Rb-struvite (RbMgPO4·6H2O) by r2SCAN+rVV10 => mean Bader basin volume (Rb) 28.5 Å³, mean Bader basin volume (Mg) 4.6 Å³, mean Bader basin volume (H) 1.5 Å³, mean Bader basin volume (P) 2.8 Å³, mean Bader basin volume (O) 17.5 Å³